Simulation summary

When nickel on the copper site (Ni_Cu) in tetragonal CuPd4 in I4/mmm, No. 139 (1 in 5) is calculated with hybrid DFT (HSE06) (remark: doubtful), the density of states within about 0.4 eV of the Fermi level is 0.568 states/eV per atom. We ran DFT (PBEsol) on a (100)-cut slab of CrRh3 (about 8 Å thick, with V for the outermost Cr) and found that its density of states within about 0.2 eV of the Fermi level is 1.339 states/eV per atom, its spin polarisation near the Fermi level is 11.85 % and its largest spin moment on one atom is 1.321 μB. We ran DFT (r2SCAN) on LuPdSn in P31m and found that its lattice constant a is 7.503 Å and its lattice constant c is 3.840 Å. When a neutral hafnium-site vacancy (V_Hf) in a sheet of HfSe3 (32-atom cell, Hf-rich) is calculated with DFT (r2SCAN), the formation energy is 7.13 eV. When a neutral N interstitial in Y6BiSe5 in C2/m (36-atom cell) is calculated with DFT-LDA, the density of states within about 0.4 eV of the Fermi level is 0.417 states/eV per atom. We ran DFT (r2SCAN) on NaSmSe2 in R-3m (remark: doubtful: it includes the strain energy of another functional's geometry) and found that its formation energy is -1.83 eV per atom. When a neutral Ar interstitial in Ba3Ga2Si2 in Immm (35-atom cell, from the pure elements) is calculated with r2SCAN+SOC (remark: doubtful: it includes the strain energy of another functional's geometry), the formation energy is 2.25 eV. We ran DFT (PBEsol) on I substituting for Se (site 1 of 8) in a sheet of HfTa2TiSe8 (1 in 32) and found that its density of states within about 0.4 eV of the Fermi level is 0.355 states/eV per atom. We ran r2SCAN+D3(BJ)-ATM on tin on the gallium site (Sn_Ga) in orthorhombic GaLaPd4 in Cmmm, No. 65 (12.5% Sn) and found that its density of states within about 0.4 eV of the Fermi level is 0.358 states/eV per atom. We ran hybrid DFT (HSE06) on trigonal Bi2Li3Sm in P-3m1, No. 164 and found that its density of states within about 0.2 eV of the Fermi level is 0.538 states/eV per atom, its spin polarisation near the Fermi level is 47.66 % and its largest spin moment on one atom is 5.755 μB. In experiments on undoped As2S5 (amorphous), the optical gap is 2.2 eV (optical absorption edge). We ran hybrid DFT (HSE06) on chlorine on the sulfur site (Cl_S) (next to 2 As) in orthorhombic As2S5 in Fdd2, No. 43 (1 in 30) (remark: doubtful) and found that its calculated widest gap near the Fermi level is 1.770 eV. We ran DFT (PBEsol) on iron on the copper site (Fe_Cu) in tetragonal CuPd2 in I4/mmm, No. 139 (1 in 9) and found that its density of states within about 0.4 eV of the Fermi level is 1.045 states/eV per atom, its spin polarisation near the Fermi level is -6.69 % and its largest spin moment on one atom is 3.332 μB. We ran hybrid DFT (HSE06) on Sn2HfF8 in C2/m and found that its calculated smallest direct gap is 5.168 eV and its hole mass (harmonic mean over directions) is 1.067 m_e. We ran DFT (PBEsol) on boron on the carbon site (B_C) (site 1 of 2) in trigonal C3Ga2N3V8 in P-3m1, No. 164 (16.7% B) and found that its density of states within about 0.4 eV of the Fermi level is 0.600 states/eV per atom. When tetragonal Fe2Ga10HfTa in I4/mmm, No. 139 is calculated with TASK, the density of states within about 0.4 eV of the Fermi level is 0.369 states/eV per atom. When the (110) surface of Mg2ZnS2Se in Cmc21 (18.0 Å film) is calculated with DFT (r2SCAN), the surface energy is 0.50 J/m².